According to DFT (r2SCAN), the (110) surface of orthorhombic Zr₃ZnN [Cmcm, orthorhombic] (film 6.4 angstroms in thickness) has a γ_surf of 2.11 J/m2.

According to optB88-vdW, the (10-10) surface of IrCu3 [P63/mmc] (4.5 Å film) (remark: doubtful: it includes the strain energy of another functional's geometry) has a γ_surf of 1.49 J/m2.

According to DFT-PBEsol, the (101) surface of Hf4NiSi [P4/mcc] (8.0 Å film) has a γ_surf of 2.17 J/m2.

According to DFT-PBEsol, the (10-10) surface of YRuCo2Ga4 [R-3m] (3.5 Å film) has a γ_surf of 1.79 J/m2.

According to r2SCAN+SOC, the (100) surface of tetragonal Ce₂Pd₂Pb [P4/mbm, tetragonal] (film 11.7 angstroms in thickness) (remark: doubtful: it includes the strain energy of another functional's geometry) has a γ_surf of 1.31 J/m2.

According to DFT (r2SCAN), the (001) surface of monoclinic Nb₂WMo₈ [C2/m, monoclinic] (film 6.8 angstroms in thickness) has a γ_surf of 3.32 J/m2.

At the PET-MAD-S 1.6 (machine-learned potential) level, the (010) surface of La2PtCuGe4 [Amm2] (8.7 Å film) shows a γ_surf of 1.08 J/m2.

According to DFT (r2SCAN), the (100) surface of tetragonal Nb₈Au [I4/mmm, tetragonal] (film 4.8 angstroms in thickness) has a γ_surf of 2.75 J/m2.

At the DFT (r2SCAN) level, the (100) surface of SrTaIr [P4/nmm] (9.0 Å film) shows a γ_surf of 1.48 J/m2.

At the HISS level, the (110) surface of tetragonal ordered Mg₀.₅Hg₀.₅Te [I-42d, tetragonal] (film 11.4 angstroms in thickness) (remark: doubtful: it includes the strain energy of another functional's geometry) shows a γ_surf of 0.26 J/m2.

According to DFT (r2SCAN), the (010) surface of orthorhombic Pd₈AuIn₂ [Immm, orthorhombic] (film 10.6 angstroms in thickness) has a γ_surf of 1.45 J/m2.

At the DFT-PBEsol level, the (001) surface of Ni8Al [I4/mmm] (5.2 Å film) shows a γ_surf of 2.64 J/m2.

At the DFT (r2SCAN) level, the (010) surface of orthorhombic ordered In₀.₇₅Ga₀.₂₅P₀.₇₅Sb₀.₂₅ [Amm2, orthorhombic] (film 20.9 angstroms in thickness) shows a γ_surf of 0.74 J/m2.

According to GAM, the (10-11) surface of FeNi6 [R-3] (12.3 Å film) (remark: doubtful: it includes the strain energy of another functional's geometry) has a γ_surf of 2.46 J/m2.

At the DFT (r2SCAN) level, the (110) surface of cubic TaPtAl [F-43m, cubic] (film 19.1 angstroms in thickness) shows a γ_surf of 2.61 J/m2.

According to PET-OMat-S (machine-learned potential), the (101) surface of Ir2AuZn3 [P4/mmm] (11.6 Å film) has a γ_surf of 1.64 J/m2.